Calculated properties

PET-OMat-S (machine-learned potential) gives CoNiSi2 (space group Pmn21) (+2% biaxial strain in the (100) plane, other dimensions held) an E_strain of 11.81 meV/atom and a ⟨σ∥⟩ (tension positive) of 7.665 GPa.